Simulation summary

HfGeO4 [P-421m] | DFT (PBEsol) | average electron effective mass 0.42 m0
monoclinic ordered Sc0.4Ga0.2Al0.4N [C2/m, No. 12] | rev-vdW-DF2 | E_f -1.4 eV atom⁻¹
trigonal HfMoN2 [P-3m1, No. 164], ε_biax = -3% in the (10-10) plane | PW91 (remark: doubtful) | mean Fermi velocity ⟨v_F⟩ 3.353 10⁵ m/s
trigonal Hf2Zr2SnS10 [P-3m1, No. 164] | PBE+D3(BJ) | average electron effective mass 0.59 m0
AgTlSe2 [R-3m] | PET-OMat-S (machine-learned potential) (remark: without LO-TO splitting) | highest phonon wavenumber at q = 0 (without LO–TO splitting) 114 cm-1
trigonal ReTiS2Se2 [P3m1, No. 156] | PW91 (remark: doubtful: it includes the strain energy of another functional's geometry) | E_f -0.7 eV atom⁻¹
tetragonal V2O2Se [I4_1md, No. 109] | DFT (PBEsol) | DOS near E_F (about ±0.2 eV) 0.831 states/eV per atom | spin polarization near E_F 28.49 % | highest spin magnetic moment among all atomic sites 1.134 μ_B
R-phase BiFeO3, -3% uniaxial deformation along [1-100] | DFT (PBEsol) | magnetization M 0.0 μB/atom; vs measured: BiFeO3 (perovskite): saturation moment per atom 0.01 μB (in a saturating field, 5 K, weak ferromagnetism of canted antiferromagnet, epitaxial film, SQUID magnetometry)
tetragonal Ba2RuTaO6 [P4/mmm, No. 123] | MACE-MPA-0 (machine-learned potential) | volume per atom 14 A^3/atom
HAlO2, isolated sheet, uniaxially strained in-plane by -1.2%, normal to a shortest lattice vector | HSEsol (remark: doubtful: the run may have ended in a false, metastable or unconverged electronic or spin state) | calculated minimum direct energy gap 5.784 eV
orthorhombic Ru7Co [Pmmm, No. 47], ε_biax = +2.4% in the (001) plane | DFT (PBEsol) | DOS near E_F (about ±0.2 eV) 1.244 states/eV per atom | spin polarization near E_F -7.93 % | highest spin magnetic moment among all atomic sites 1.441 μ_B
tetragonal ZnGa2SiO6 [I4/m, No. 87] | r²SCAN+D3(BJ) | average electron effective mass 0.31 m0
orthorhombic W3VS8 [Pmm2, No. 25] | DFT (PBE) | DOS near E_F (about ±0.4 eV) 0.234 states/eV per atom
MnFe3 [Pm-3m], +1.5% biaxial strain in the (001) plane | MEAM (force field) | strain energy 1.521 meV atom⁻¹ | mean biaxial stress (tension positive) 1.193 GPa
cubic Ag2O, +0.75% uniaxial deformation along [110] | PW91 (remark: doubtful: so small a gap may close between the k-points) | calculated band-gap energy 0.1 eV; vs measured: unstrained Ag2O (Pn-3m): band gap 1.2 eV (300 K)
hexagonal InB5N6 [P-62m, No. 189] | GFN1-xTB (tight binding) (remark: doubtful: it relaxed to a cell whose proportions differ from the given one's by over 8%) | volume per atom 12 A^3/atom
Zn2PCl, sheet | DFT (PBEsol) | average in-plane Young's modulus Y_2D 45.45 N/m
hexagonal ScBN2 [P-6m2, No. 187], using the AlBN2 cell parameters | DFT (LDA) | DOS near E_F (about ±0.2 eV) 0.435 states/eV per atom | mean Fermi velocity ⟨v_F⟩ 2.739 10⁵ m/s
orthorhombic ordered InTe0.25Se0.5S0.25 [Fmm2, No. 42], ε_biax = -3% in the (001) plane | PET-OMat-S (machine-learned potential) | strain energy 8.834 meV atom⁻¹ | mean biaxial stress (tension positive) -1.636 GPa
M'-LuTaO4, +1.5% uniaxial deformation along [010] | PBE0@PBE | calculated band-gap energy 6.8 eV
Gd3Ni13C2 [P6/mmm] | PBE+U | lattice parameter a 5.004 Å | lattice parameter c 10.71 Å
SnSSe, sheet, +1.2% biaxial strain in its plane | DFT (PBEsol) (remark: doubtful) | electron affinity (EA) 5.2 eV
tetragonal GeLaYO4 [I4mm, No. 107] | SevenNet-0 (machine-learned potential) (remark: without LO-TO splitting) | highest phonon wavenumber at q = 0 (without LO–TO splitting) 571 cm-1
Au | PET-OMat-S (machine-learned potential) | bulk modulus B_0 131 GPa; vs measured: bulk modulus 171 GPa (fcc, 298 K, from elastic constants)